First-principles data

Within DFT-HSE06, BaBiO3 [C2/m] is found to have a theoretical band gap of 0.00 eV. PtGeS4 [P2/m] was studied in DFT-HSE06, where its theoretical band gap equals 1.82 eV.